DFT results

GGA-PBEsol gives the band of the symmetric N-H stretch of weakly hydrogen-bonded NH2 bonded to Si (2 modes per cell) at the reacting site before the step N-H* + SiMe3Cl → N-SiMe2Cl* + CH4 on β-phase Si3N4 (0001) surface with areal densities of 6.0 NH2/nm² and 6.0 NH/nm² (computational cell 1.5 nm² in area) (remark: such values missed their lab check in r2SCAN+rVV10) a harmonic wavenumber (intensity-weighted mean) of 3367 cm-1.